Computed values

1. Si on Hf's site near the interface of monoclinic HfO2(001) on amorphous SiO2, depth 0.4 Å into m-HfO2 measured from interface 2, 7 O neighbours: r²SCAN (remark: one site in one model; a metastable level in HSE06; includes a wider rearrangement of the stack; involves a charge at which the stack's own anions bond to each other; the same calculation in HSE06 missed its lab check) ε(+2/+1) − E_VBM (monoclinic HfO2) 0.59 eV